Computed values

cubic zirconium(III) nitride [Fm-3m, no. 225], strained along the (110) plane normal, no lateral cell relaxation by r2SCAN meta-GGA → separation of the zirconium–nitrogen neighbours most extended by the load at 15% applied tensile strain 2.471 angstrom